the 180° domain wall on (100) in polar orthorhombic (Pca21) HfO2 (with the tetragonal pattern kept and the polar layers in register, strained across the polar axis by -1.5% along a and 0% along b) was studied in r2SCAN+rVV10 (remark: not checked against measurements), where its wall energy equals 273.5 mJ/m², its barrier for the whole wall to move one step (with oxygen staying in its cation tetrahedron) equals 98.3 mJ/m², its field that removes the barrier for the whole wall to move at 0 K (with oxygen staying in its cation tetrahedron) equals 12 MV/cm, its change in polarization across the wall (with oxygen staying in its cation tetrahedron) equals 112.6 μC/cm² and its expansion across the wall equals 2 pm. Within r2SCAN+rVV10, the 180° domain wall on (010) in polar orthorhombic (Pca21) Hf0.5Zr0.5O2 (with the tetragonal pattern reversed and the polar layers in register, which is locally Pbca, cations ordered in planes that alternate along c, at +2% biaxial strain across the polar axis) (remark: not checked against measurements) is found to have a wall energy of 17.3 mJ/m², a barrier for the whole wall to move one step (with oxygen crossing the cation plane) of 232.6 mJ/m², a field that removes the barrier for the whole wall to move at 0 K (with oxygen crossing the cation plane) of 13 MV/cm, a change in polarization across the wall (with oxygen crossing the cation plane) of 140.5 μC/cm² and an expansion across the wall of -4 pm. the (010) 180° DW in polar Pca21-phase ZrO2 (with the tetragonal pattern kept and the polar layers shifted by half a cell) was studied in DFT-r2SCAN (remark: not checked against measurements), where its wall energy equals 256.5 mJ/m², its barrier for the whole wall to move one step (with oxygen staying in its cation tetrahedron) equals 51.0 mJ/m² and its change in polarization across the wall (with oxygen staying in its cation tetrahedron) equals 103.1 μC/cm².